adsorbate-free CoSi2(111) cut to expose an intact Si-Co-Si sandwich layer, surface Co atom (bonded to 7 Si, and to Si of the adsorbate; 0.4 Å below the adsorbate-free surface's top heavy atom) beside reacted SiBr4 (split into Br2Si (on Co and Si) and 2 × Br (on Co and Si)), θ = 0.91 nm⁻² / r2SCAN ΔSCF on r2SCAN+rVV10 geometries (remark: its lab check passed, but had no case like this; other products may be lower) / core-level Co 2p3/2 binding-energy shift (relative to the substrate's own line) 0.09 eV / initial-state part of the Co 2p3/2 shift (relative to the substrate's own line) 0.21 eV / final-state (screening) part of the Co 2p3/2 shift (relative to the substrate's own line) -0.12 eV
adsorbate-free Co(0001), surface Co atom (bonded to 9 Co, and to 2 C of the adsorbate; 0.2 Å above the adsorbate-free surface's top heavy atom) beside intact adsorbed Mo(C6H6)2, θ = 1.19 nm⁻² / PBEsol ΔSCF on r2SCAN+rVV10 geometries (remark: its lab check passed, but had no case like this; partly dissociated, with a bond stretched by over 18%; about the mean of a spin-split line) / core-level Co 2p3/2 binding-energy shift (relative to the substrate's own line) -0.17 eV